Calculations on Pt₄Co₄Ga (space group #139) with PBEsol+DMFT yield a largest lasting magnetic moment of any d shell in the paramagnetic regime of 1.276 Bohr magnetons, a highest instantaneous on-site magnetic moment of the d electrons of 1.782 Bohr magnetons and a quasiparticle mass enhancement of 3.222.
Calculations on PtCuAl3 (space group I4mm) with hybrid DFT (HSE06) yield a theoretical E_gap of 0.0 eV.